First-principles data

- RuAl3 (space group Pm-3n): GGA-PBEsol λ 0.322, electron MFP at 300 K 9.439 nm
- ZrW2S2Se4 (space group P-3m1): rVV10 min. optical phonon freq. at Γ (imag. as negative) 22.23 cm-1
- CdCoS2 (space group P-4m2): LAK (remark: not the ground state; doubtful: it includes the strain energy of another functional's geometry) heat of formation -0.44 eV atom⁻¹
- La2InGa3Al4 (space group Amm2): DFT-LDA cell volume per atom 20.3 Å^3/atom
- HfCu3Se3S (space group R3m): r²SCAN density of states N(E) averaged over approximately E_F ± 0.4 eV 0.686 states/eV per atom, maximum zone-centre phonon frequency ω_max of the modelled cell 370.0 cm-1, HfCu3S4–HfCu3Se4 mixing energy (P-43m endmembers as reference) -3.214 meV/atom
- VTi3C2Si2 (space group Pmm2): SevenNet-l3i5 (machine-learned potential) min. optical phonon freq. at Γ (imag. as negative) 109.9 cm-1
- ZnTl2SiP4 (space group I-42m): r2SCAN+SOC harmonic mean of the directional hole effective masses 0.154 mₑ
- SnGe3RuP4 (space group P1): r²SCAN theoretical VBM–CBM gap 1.06 eV
- Ag3TaS3Te (space group R3m): BEEF-vdW heat of formation -0.45 eV atom⁻¹
- CdSe (space group P63/mmc): HSE theoretical VBM–CBM gap 0.82 eV; vs experimental value: CdSe (phase not stated): band gap 1.74 eV (direct, approximate)
- Y2ZrScP2 (space group Immm): AM05 (remark: doubtful: it includes the strain energy of another functional's geometry) YScP–YZrP mixing energy (I4/mmm endmembers as reference) 18.67 meV/atom
- TaV2W3C3 (space group P3m1): MGGAC density of states N(E) averaged over approximately E_F ± 0.2 eV 0.387 states/eV per atom